- Lu3TlN in Pm-3m: DFT (r2SCAN) bulk modulus 105 GPa
- rubidium metaborate (RbBO₂) in Cmc2₁: r2SCAN+rVV10 bulk modulus 42 GPa
- Ni9Ga in Amm2: DFT (PBE) bulk modulus 190 GPa
- YbEuLi₂Sb₂ in Pmn2₁: DFT (r2SCAN) bulk modulus 38 GPa
- NiYSi₃ in Cmmm: DFT (r2SCAN) bulk modulus 128 GPa
- Li2TiO3 in Imm2: DFT (r2SCAN) bulk modulus 117 GPa
- Ir₄LaCa in R3̄m: DFT (r2SCAN) bulk modulus 183 GPa
- ZrNiS₂ in P3m1: DFT (r2SCAN) bulk modulus 122 GPa